## amorphous form of InGaZnO₄, O atom (bonded to 1 In, 1 Ga and 1 Zn; 1.81 Å from the defect) at an O vacancy (charge +2; the missing O was bonded to 2 In, 1 Ga and 1 Zn; nearest metals Ga at 2.1 Å, In at 2.4 Å, Zn at 2.6 Å, In at 2.8 Å and Zn at 3.2 Å)
r²SCAN results
remark: not checked against measurements; a learned potential made the glass; includes a lasting rearrangement of the glass; without the cell's charged background, about 0.2 eV higher per unit of positive charge; with the core hole its sign may differ
O 1s binding energy shift in the initial-state approximation, relative to the O mean in the pristine film: 0.11 eV
ΔE_B(O 1s, initial state) with respect to the same site in the defect-free cell: 0.12 eV